With DD-r2SCAN, we obtain for the fluorine interstitial neighboring a vacancy on the germanium sublattice in zinc-blende SiGe (ordered alloy, total magnetic moment 0 μB for q = +1 and 1 μB for q = 0) (remark: the same atoms are lower as another defect; one charge is never the lowest (negative U); other motions may carry the capture; such barriers missed their lab check, and real ones can be far lower) an Eb (Marcus), electron capture, q = +1 of 1.26 eV.
With r2SCAN meta-GGA, we obtain for As substitution for Si at the Σ11 (113)[1-10] symmetric tilt GB in fluorite NiSi2 (X_Si substitutional at the GB, distance to GB plane 1.3 Å, one X atom per 0.72 nm²) (remark: not checked against measurements) an impurity segregation energy with respect to a substitutional lattice site in bulk NiSi2 (negative if bound) of -0.24 eV.
Calculations on the B–Se pair (neutral atoms, isolated) (zero of energy at infinitely separated atoms, lowest electronic state obtained) with scalar-relativistic PBE0 (remark: not checked against measurements) yield a pair potential V(r) at r = 0.8 Å of 81.65 eV, a pair potential V(r) at r = 0.9 Å of 51.29 eV, a pair potential V(r) at r = 1 Å of 30.86 eV, a pair potential V(r) at r = 1.1 Å of 17.02 eV, a pair potential V(r) at r = 1.2 Å of 7.866 eV and a pair potential V(r) at r = 1.3 Å of 2.011 eV.
With r2SCAN+rVV10, we obtain for the reaction HCl(g) → HCl(surface, split or whole) on hydroxylated α-quartz SiO2(0001) (9.7 geminal silanols/nm²) after adsorption of 4.2 HCl/nm² (surface area of 1.44 nm² per cell) (remark: not checked against measurements) an average reaction energy from zero to this coverage of -0.37 eV and an avg. reaction energy, initial coverage 2.8 nm⁻², final coverage as stated of -0.48 eV.
With rev-vdW-DF2, we obtain for CH3CH(CH)O adsorbed on Si/Ti-terminated C54-TiSi2(131) (axes a < b < c) a C–O bond distance in the adsorbate of 1.43 angstrom.
Calculations on H2O2/fluorinated m-HfO2(-111) (18.3 F nm⁻²) (adsorbed as the whole molecule, 0.76 per square nanometre) with r2SCAN+rVV10 (remark: the surface is metastable, as it has a lower form; a bond of the surface opens) yield a total Bader charge summed over the adsorbate atoms, net of nuclear charge of 0.07 e and a change in vacuum level on adsorption of -0.38 eV.
With r2SCAN meta-GGA, we obtain for an O atom (bonded to 1 In, 1 Ga and 2 Zn; 3.72 Å from the defect) at an O vacancy holding two H (charge 0; as two H on metals; the missing O was bonded to 1 In, 1 Ga and 2 Zn; nearest metals Ga at 1.9 Å, Zn at 2.1 Å, Zn at 3.1 Å, In at 3.3 Å and In at 3.4 Å) in a-InGaZnO4 obtained at a quenching rate of 270 K ps⁻¹ (remark: such values missed their lab check; a learned potential made the glass; includes a lasting rearrangement of the glass) an oxygen-17 quadrupolar coupling C_Q of 3.77 MHz and an asymmetry parameter η of the electric field gradient tensor of 0.64.
With transition-state theory on optB88-vdW//r2SCAN+rVV10, we obtain for the reaction C2H3O2* + H2O → AcOH + OH* at a full inhibitor layer of acetic acid (bound by AcOH + OH* → C2H3O2* + H2O; 5.6 per nm²) on Cu2O(100) with 5.6 bridging OH per nm² (a model of copper's native oxide) (1.43 nm² cell, gas at 10 Pa) (remark: r2SCAN+rVV10 missed its lab check on layers' densities and losses; the reference surface relaxed to a lower form; the top comes before the co-reactant splits) an activation energy for reaction out of the adsorbed state from the Arrhenius equation at 250 °C of 0.82 eV, a log10 of the surface reaction rate constant relative to the adsorbed state, k in s⁻¹, T = 250 °C of 4.5, a common logarithm of the rate coefficient for the reverse process (per second) at 250 °C of 2.9 and a log10 of the reaction probability at 250 °C of -9.5.
With r2SCAN+rVV10, we obtain for the etch step *RuO + *Cl → RuOCl(g) (the Ru is an adatom, and takes Cl from the terrace) on Ru(0001) with 6.0 Cl/nm² on the terrace (surface area of 1.01 nm² per cell) (remark: other bonds change too) a r(Ru-Cl) at the TS, bond formed of 2.71 angstrom, a length of the shortest of 3 scissile Ru-Cl bonds in the transition-state geometry of 2.45 angstrom, a length of the longest of 3 scissile Ru-Cl bonds in the transition-state geometry of 2.90 angstrom and a lower bound on ν‡, the imaginary frequency at the saddle point of 17 cm-1.
With LAK ΔSCF on r2SCAN geometries, we obtain for a Zn atom (neighbours O at 1.97, 1.99, 2.00 and 2.05 Å; nearest metal Zn at 2.96 Å; 3.71 Å from the defect) at an O vacancy (charge +2; the missing O was bonded to 3 In and 1 Zn; nearest metals Zn at 1.7 Å, In at 2.6 Å, In at 2.7 Å, In at 2.8 Å and Zn at 3.2 Å) in amorphous oxide of In and Zn in the atomic ratio 1:3 (remark: not checked against measurements; a learned potential made the glass; includes a lasting rearrangement of the glass; without the cell's charged background, about 0.2 eV higher per unit of positive charge) a Zn 2p core-level shift (CLS) from the mean Zn binding energy in the pristine film of 0.35 eV.
Calculations on gaseous MoCl4(SMe2) (name: tetrachloro(dimethyl sulfide)molybdenum) with ωB97M-V//ωB97X-D3(BJ) (remark: not checked against measurements) yield an AEA of 2.87 eV.
With detailed balance with unit sticking on rev-vdW-DF2, we obtain for C2H2 adsorbed on Ru/Si-terminated CsCl-type RuSi(110) (remark: this method missed its lab check on binding energies) a log10 k_des (s⁻¹) at 200 °C of -1.9, a log10 k_des (s⁻¹) at 300 °C of 1.5 and a log10 k_des (s⁻¹) at 400 °C of 3.8.